When Pb2HfTiO6 (P4mm) (+2% biaxial strain in the (001) plane) is calculated with B3LYP, the theoretical smallest valence-to-conduction band gap at the same k-point is 4.457 eV. We ran SevenNet-0 (machine-learned potential) on Cu2AsBr (P3m1, no. 156) (uniaxially strained by -1.5% along [11-20]) and found that its elastic strain energy is 0.123 meV per atom and its longitudinal stress in uniaxial tension (+) or compression (−) is -0.119 GPa. When Bi2RuFeO6 (R3, no. 146) (-2.4% isotropic strain within the (0001) plane) is calculated with PBE (remark: not the ground state; doubtful), the spin polarization near EF is 42.60 % and the elastic strain energy is 10.01 meV per atom. We ran r2SCAN on ordered Sn0.25Ge0.75Se (C2/m, no. 12) (-0.5% isotropic strain within the (001) plane) and found that its volume is 23.4 Å³ per atom.